DFT results

Compound  System  Method  Remark  Result
gas-phase reaction Hf(MeCp)(OH)3 → Hf(MeCp)(OH)2 + OH  -  a collision-limit estimate on PBE0-D3(BJ)  not checked against measurements  maximum possible log10 k∞ at 200 °C, k∞ in s⁻¹ -37.0; maximum possible log10 k∞ at 300 °C, k∞ in s⁻¹ -27.5; maximum possible log10 k∞ at 400 °C, k∞ in s⁻¹ -20.8
the gas-phase reaction Te(SMe)2 → Te(SMe) + SMe  -  a collision-limit estimate on ωB97M(2)//PBE0-D3(BJ)  not checked against measurements  maximum possible log10 k∞ at 200 °C, k∞ in s⁻¹ -4.6; maximum possible log10 k∞ at 300 °C, k∞ in s⁻¹ -0.5; maximum possible log10 k∞ at 400 °C, k∞ in s⁻¹ 2.3
gas-phase reaction TiCl4(thf) → TiCl4 + THF  thf: tetrahydrofuran  a collision-limit estimate on ωB97M-V//PBE0-D3(BJ)  not checked against measurements  maximum possible log10 k∞ at 200 °C, k∞ in s⁻¹ 12.0; maximum possible log10 k∞ at 300 °C, k∞ in s⁻¹ 13.0
the gas-phase reaction SnMe3(OPh) → SnMe3 + OPh  -  a collision-limit estimate on r2SCAN-D4//PBE0-D3(BJ)  not checked against measurements  maximum possible log10 k∞ at 200 °C, k∞ in s⁻¹ -11.0; maximum possible log10 k∞ at 300 °C, k∞ in s⁻¹ -5.8; maximum possible log10 k∞ at 400 °C, k∞ in s⁻¹ -2.1
the gas-phase reaction ZrCl3(OSiMe3) → ZrCl3 + OSiMe3  -  a collision-limit estimate on r2SCAN-D4//PBE0-D3(BJ)  not checked against measurements  maximum possible log10 k∞ at 200 °C, k∞ in s⁻¹ -40.7; maximum possible log10 k∞ at 300 °C, k∞ in s⁻¹ -30.2; maximum possible log10 k∞ at 400 °C, k∞ in s⁻¹ -22.9
gas-phase reaction [AlCl2(OiPr)]2 → 2 AlCl2(OiPr)  -  a collision-limit estimate on r2SCAN-D4//PBE0-D3(BJ)  not checked against measurements  maximum possible log10 k∞ at 200 °C, k∞ in s⁻¹ -12.9; maximum possible log10 k∞ at 300 °C, k∞ in s⁻¹ -7.0; maximum possible log10 k∞ at 400 °C, k∞ in s⁻¹ -2.9
gas-phase reaction ScCp2(OiPr) → ScCp2 + OiPr  -  a collision-limit estimate on CCSD(T)//PBE0-D3(BJ)  not checked against measurements  maximum possible log10 k∞ at 200 °C, k∞ in s⁻¹ -31.5; maximum possible log10 k∞ at 300 °C, k∞ in s⁻¹ -22.5; maximum possible log10 k∞ at 400 °C, k∞ in s⁻¹ -16.2
the gas-phase reaction Ru(dmamp)2 → Ru(dmamp) + dmamp  dmamp: 1-dimethylamino-2-methyl-2-propoxo  a collision-limit estimate on PBE0-D3(BJ)  not checked against measurements; a ground state's spin is unsure  maximum possible log10 k∞ at 200 °C, k∞ in s⁻¹ -32.0; maximum possible log10 k∞ at 300 °C, k∞ in s⁻¹ -22.6; maximum possible log10 k∞ at 400 °C, k∞ in s⁻¹ -16.0
gas-phase reaction AsH2(iBu) → AsH2 + iBu  -  a collision-limit estimate on CCSD(T)//PBE0-D3(BJ)  not checked against measurements  maximum possible log10 k∞ at 200 °C, k∞ in s⁻¹ -9.3; maximum possible log10 k∞ at 300 °C, k∞ in s⁻¹ -4.4; maximum possible log10 k∞ at 400 °C, k∞ in s⁻¹ -0.9
the gas-phase reaction [BeI2]2 → 2 BeI2  -  a collision-limit estimate on ωB97M-V//PBE0-D3(BJ)  not checked against measurements  maximum possible log10 k∞ at 200 °C, k∞ in s⁻¹ 7.1; maximum possible log10 k∞ at 300 °C, k∞ in s⁻¹ 9.0; maximum possible log10 k∞ at 400 °C, k∞ in s⁻¹ 10.3
the gas-phase reaction Co(CO)2(NO)(thf) → Co(CO)(NO)(thf) + CO  thf: tetrahydrofuran  a collision-limit estimate on ωB97M-V//PBE0-D3(BJ)  not checked against measurements; the functionals disagree widely; spin-contaminated  maximum possible log10 k∞ at 200 °C, k∞ in s⁻¹ 7.7; maximum possible log10 k∞ at 300 °C, k∞ in s⁻¹ 9.5; maximum possible log10 k∞ at 400 °C, k∞ in s⁻¹ 10.7
the gas-phase reaction InI3 → InI2 + I  -  a collision-limit estimate on ωB97M(2)//PBE0-D3(BJ)  not checked against measurements  maximum possible log10 k∞ at 200 °C, k∞ in s⁻¹ -10.7; maximum possible log10 k∞ at 300 °C, k∞ in s⁻¹ -5.8; maximum possible log10 k∞ at 400 °C, k∞ in s⁻¹ -2.3
gas-phase reaction [SiH2]2 → 2 SiH2  -  a collision-limit estimate on ωB97M-V//PBE0-D3(BJ)  not checked against measurements  maximum possible log10 k∞ at 200 °C, k∞ in s⁻¹ -8.7; maximum possible log10 k∞ at 300 °C, k∞ in s⁻¹ -4.2; maximum possible log10 k∞ at 400 °C, k∞ in s⁻¹ -1.1
the gas-phase reaction YCl3(CO) → YCl3 + CO  -  a collision-limit estimate on CCSD(T)//PBE0-D3(BJ)  not checked against measurements  maximum possible log10 k∞ at 200 °C, k∞ in s⁻¹ 10.2; maximum possible log10 k∞ at 300 °C, k∞ in s⁻¹ 11.3; maximum possible log10 k∞ at 400 °C, k∞ in s⁻¹ 12.1
gas-phase reaction AlMe3(NCMe) → AlMe3 + MeCN  NCMe: acetonitrile  a collision-limit estimate on PBE0-D3(BJ)  not checked against measurements  maximum possible log10 k∞ at 200 °C, k∞ in s⁻¹ 9.7; maximum possible log10 k∞ at 300 °C, k∞ in s⁻¹ 11.1; maximum possible log10 k∞ at 400 °C, k∞ in s⁻¹ 12.0
gas-phase reaction GeMe3(OMe) → GeMe2(OMe) + Me  -  a collision-limit estimate on PBE0-D3(BJ)  not checked against measurements  maximum possible log10 k∞ at 200 °C, k∞ in s⁻¹ -17.1; maximum possible log10 k∞ at 300 °C, k∞ in s⁻¹ -10.8; maximum possible log10 k∞ at 400 °C, k∞ in s⁻¹ -6.5